Computed values

H-decorated Σ3 (112)[1-10] coherent twin boundary of bcc Mo, interstitial segregant, 1.37 atoms/nm² of boundary by PBEsol + Landauer transport (remark: the same calculation in r2SCAN missed its lab check on pure metals' clean boundaries) => specific resistance added to the clean boundary's 0.003 fΩ m², specific resistance 0.645 fΩ m², mean electron reflection probability 44.4 %, Landauer conductance per area 0.6892 ×10¹⁵ S/m²